Simulation summary

alpha-cristobalite SiO2 (101) surface, single silanol coverage 4.9 /nm², reaction O-Hf(NEtMe)3* + MeNH2 → O-Hf(NHMe)(NEtMe)2* + HNEtMe (co-reactant's ligand exchange; following O-H* + Hf(NEtMe)4 → O-Hf(NEtMe)3* + HNEtMe; the grafted Hf is bonded to one O and one OH of the surface), 1.63 nm² cell | r2SCAN+rVV10 (remark: not checked against measurements; includes a rearrangement after desorption; other bonds change too) | desorption energy of the gaseous product: -0.49 eV